DFT results

- KCeCl5 (space group C2/c): r²SCAN+rVV10 B_0 11 GPa
- Sc5HfSb6 (space group C2/m, monoclinic): r²SCAN+rVV10 B_0 78 GPa
- C13H9ClO2 (space group P-1, triclinic): r²SCAN+rVV10 B_0 12 GPa
- MoSb2Se (space group P21/c): r2SCAN meta-GGA B_0 48 GPa
- GeS (space group P3m1): r²SCAN+rVV10 B_0 26 GPa [expt.: GeS (alpha-SnS type, Pnma): bulk modulus 40.7 GPa]
- Sc3Ag3Sb4 (space group I-43d): r2SCAN meta-GGA B_0 77 GPa
- Hf3Ti3GeSi2 (space group P-62m, hexagonal): r2SCAN meta-GGA B_0 149 GPa
- Cr2V4O13 (space group P2_1/c, monoclinic): r²SCAN+U B_0 48 GPa